Computed values

compound & symmetry & case & method & result \\
\hline
Zn2CdCa2Te5 & I-4m2 & - & HSEsol & calculated min. direct gap 2.061 eV; mh* (harmonic average over directions) 0.504 m_0 \\
AlIn6As6Sb & R3m & - & HISS & calculated min. direct gap 0.163 eV \\
BiInO3 (bismuth indate) & Pna21 & +2.4% biaxial strain in the (001) plane & DFT (PBEsol) & calculated min. direct gap 2.704 eV \\
AuCs3I2 & I4/mmm & - & DFT (PBEsol) & calculated min. direct gap 2.836 eV \\
Zn5MgS2Se4 & Cm & -1.5% uniaxial strain along [001] & DFT (PBEsol) & calculated min. direct gap 1.586 eV \\
CdBeSeTe & Pmm2 & - & HSE06 hybrid DFT & calculated min. direct gap 1.843 eV \\
NaHS (sodium hydrosulfide) & I4/m & +2.4% biaxial strain in the (001) plane, other dimensions held & GW (G0W0@r2SCAN) & calculated min. direct gap 5.061 eV \\
GaIn2Sc3N6 & P-3m1 & - & DFT (PBEsol) & calculated min. direct gap 2.384 eV \\
Ga3InTe2S2 & P3m1 & at 3 GPa & r2SCAN meta-GGA & calculated min. direct gap 0.330 eV \\
Ba2SSe & R-3m & -2.4% uniaxial strain along [0001], other dimensions held & N12-SX & calculated min. direct gap 3.192 eV \\
Cu3NaS2 & P-3m1 & - & HSE06 hybrid DFT & calculated min. direct gap 2.252 eV \\
In2Te5 (diindium pentatelluride) & I4/m & - & HLE16 & calculated min. direct gap 1.550 eV \\
MgZn6Se5Te2 & R3m & - & HSE06 hybrid DFT & calculated min. direct gap 1.244 eV \\
In3AlAs3Sb & Pmm2 & at 1.5 GPa & N12-SX & calculated min. direct gap 0.744 eV \\
Ag2B2TeS2Se & C2 & +1.2% biaxial strain in the (001) plane & DFT (PBEsol) & calculated min. direct gap 1.354 eV \\
CB4Cl6O & R3m & at 3 GPa & DD-RSH-CAM & calculated min. direct gap 6.940 eV \\